Compound & Symmetry & Theory & Remark & Energy of formation [eV/atom] \\
\hline
NbTa$_{2}$HfC$_{4}$ & Cm, no. 8 & r2SCAN+rVV10 & doubtful: it includes the strain energy of another functional's geometry & -0.84 \\
RuSnSr$_{2}$O$_{6}$ & I4/m, no. 87 & DFT (PBEsol) & - & -2.04 \\
Zn$_{4}$CdMgO$_{6}$ & Cm, no. 8 & DFT (PBEsol) & - & -1.58 \\
NaMnWO4 & P4122 & PBE+U & - & -2.10 \\
VBiSe$_{4}$ & Cm, no. 8 & DFT (LDA) & doubtful: it includes the strain energy of another functional's geometry & -0.32 \\
Hf$_{2}$BiNaO$_{6}$ & Fm$\bar{3}$m, no. 225 & MACE-MPA-0 (machine-learned potential) & - & -2.69 \\
InScO3 & R32 & DFT (LDA) & doubtful: it includes the strain energy of another functional's geometry & -2.81 \\
D022 Al$_{3}$Mo & - & DFT (PBEsol) & - & -0.25 \\
SnSiGe$_{2}$O$_{8}$ & P$\bar{1}$, no. 2 & DFT (PBE) & - & -1.81 \\
SnAl$_{2}$SrO$_{6}$ & P4/mmm, no. 123 & DFT (PBE) & doubtful: it includes the strain energy of another functional's geometry & -2.32 \\
Hf2Zr3Ti3Si8 & Pmm2 & SCAN & doubtful: it includes the strain energy of another functional's geometry & -0.50 \\
NbSiBi & P4/nmm, no. 129 & PET-OMat-S (machine-learned potential) & - & -0.18 \\
Zn$_{3}$BeS$_{3}$Se & R3m, no. 160 & PET-OMAD-S (machine-learned potential) & - & -0.81 \\
BiLiO$_{3}$ & R$\bar{3}$c, no. 167 & DFT (PBE) & doubtful: it includes the strain energy of another functional's geometry & -1.11 \\
Mg$_{6}$TeSO$_{12}$ & R$\bar{3}$, no. 148 & DFT (PBEsol) & - & -2.17 \\
BaMn4Sb12 & Im-3 & DFT (PBE) & - & -0.13 \\